| Crystal | Case | Functional | Remark | Result |
|---|---|---|---|---|
| *SiCl4 → *SiCl3 + *Cl on the Co/Si-terminated CoSi(100) facet | - | harmonic transition-state theory on RPBE//rev-vdW-DF2 | - | log10 of the backward rate constant in s⁻¹ (300 °C, per site at unit coverages) -3.1; log10 of the reaction probability per collision from the gas (300 °C) -13.2 |
| loss of one H atom from adsorbed HCOOH to the Mo(110) surface, leaving COOH* and H*, at a chlorine precoverage of 5.3 atoms per nm² | supercell area of 1.12 nm² | harmonic transition-state theory on rev-vdW-DF2 | this method missed its lab check on clean surfaces' barriers; the barrier may be too high, as the path starts above the reactants' lowest state; the layer rearranges into a higher form than its reference, and a lower one may exist | log10 of the backward rate constant in s⁻¹ (300 °C, per site at unit coverages) 4.7 |
| SiH3SiH2(a) → SiH3(a) + SiH2(a) on the ruthenium (10-15) surface | - | harmonic transition-state theory on optB88-vdW//rev-vdW-DF2 | the same calculation in rev-vdW-DF2 missed its lab check on barriers; a lower path, on which other bonds change too, may exist | log10 of the backward rate constant in s⁻¹ (300 °C, per site at unit coverages) 4.9 |
| the reaction cyclo[CH(SiH3)CHCHCHCH]* → (Cp)* + SiH3* on Si-terminated tetragonal MoSi2(112) | - | harmonic transition-state theory on rev-vdW-DF2 | this method missed its lab check on barriers; the surface itself rearranges; a much lower path may exist | log10 of the backward rate constant in s⁻¹ (300 °C, per site at unit coverages) -0.7 |
| elementary step CNH2* → NH2* + C* on the Si-terminated (111) surface of C54-TiSi2 | - | harmonic transition-state theory on rev-vdW-DF2 | this method missed its lab check on barriers; the surface itself rearranges | log10 of the backward rate constant in s⁻¹ (300 °C, per site at unit coverages) -0.5 |
| decomposition of adsorbed Mo(NH3)F6 to adsorbed MoF6 and NH3 over the Mo/N-terminated (001) surface of β-Mo2N | - | harmonic transition-state theory on RPBE//rev-vdW-DF2 | the program warned about an electronic state; a lower minimum than the products' lies just after the saddle | log10 of the backward rate constant in s⁻¹ (300 °C, per site at unit coverages) 8.1 |
| bond scission of adsorbed CH2CH2I that gives C2H4* and I* on rhodium (111) | - | harmonic transition-state theory on optB88-vdW//rev-vdW-DF2 | the same calculation in rev-vdW-DF2 missed its lab check on barriers; no saddle, as the path falls straight to the products; a reactant or product has no intact minimum | log10 of the backward rate constant in s⁻¹ (300 °C, per site at unit coverages) -0.3 |
| *CH3NCH2 → *CH3NCH + *H on the Al/Co-terminated CoAl(110) facet | - | harmonic transition-state theory on r2SCAN+rVV10//rev-vdW-DF2 | the same calculation in rev-vdW-DF2 missed its lab check on barriers; the slab's lower magnetic state isn't used | log10 of the backward rate constant in s⁻¹ (300 °C, per site at unit coverages) 7.0; log10 of the reaction probability per collision from the gas (300 °C) 0.0 |
| the reaction AlH3F* + TiF3* → TiHF3* + AlH2F* on Al-terminated γ-TiAl(110) | - | harmonic transition-state theory on RPBE//rev-vdW-DF2 | a bond is so stretched that an adsorbate may be little more than its pieces; the barrier may be far too high, as the path may not begin at the reactant's lowest pose; the path may not begin at the reactant's pose | log10 of the backward rate constant in s⁻¹ (300 °C, per site at unit coverages) 5.2 |
| reaction Si2H6* → SiH3SiH2* + H* on Si-terminated ZrSi2(021) (axes c < a < b) | - | harmonic transition-state theory on rev-vdW-DF2 | this method missed its lab check on barriers | log10 of the backward rate constant in s⁻¹ (300 °C, per site at unit coverages) 0.8; log10 of the reaction probability per collision from the gas (300 °C) -0.2 |